Simulation summary

Q: What does DFT-HSE06 give for Fe2In (space group P-3m1)?
A: The theoretical energy band gap is 0.00 eV.

Q: What does DFT-PBEsol give for Na3BrI2 (space group P1) (ordering with P1 symmetry, 50% of pairs unlike)?
A: The atomic volume is 40.5 Å³/atom.